non-crystalline SiO$_2$ with 4.1 surface OH groups per square nanometer, reaction O-H* + HfCp2Me2 → O-Hf(C5H5)2Me* + CH4 (HfCp2Me2 = bis(cyclopentadienyl)dimethylhafnium) at a full inhibitor layer of bis(dimethylamino)dimethylsilane (bound by SiMe2(NMe2)2 + H* → SiC4H12N* + C2H7N; 2.1 per nm²), 10 Pa gas pressure, 1.45 nm² cell by transition-state theory on HSE06-D3(BJ)//r2SCAN+rVV10 (remark: not checked against measurements; one patch of a glass that a learned potential made; the slab has a lower form; with estimated vibrations) → log10 of the net rate per site in s⁻¹, ignoring competing reactions (150 °C) -12.3, log10 of the net rate per site in s⁻¹, ignoring competing reactions (250 °C) -10.4, log10 of the net rate per site in s⁻¹, ignoring competing reactions (350 °C) -9.1